First-principles data

Compound, Symmetry, Case, Method, Remark, Result
TiZr2HfO8, "P-42m, #111", at 7.5 GPa, GGA-PBEsol, -, lattice constant a 4.994 Å; lattice parameter c 4.985 Å; D_calc 7.169 g cm⁻³; mean nearest-neighbour (NN) spacing 1.977 Å
MgCaSrBaSi2O8, "P3m1, #156", -1.5% uniaxial strain along [0001], GGA-PBE, -, calculated minimum vertical band gap 4.827 eV
Al7GaN8, "Cm, #8", at 5 GPa, GGA-PBEsol, -, electron effective mass 0.30 m_0
BiPbMnBa, "Imm2, #44", -, PET-OMat-S (machine-learned potential), doubtful: it relaxed to a cell whose proportions differ from the given one's by over 8%; without LO-TO splitting, top zone-centre optical mode 169 cm⁻¹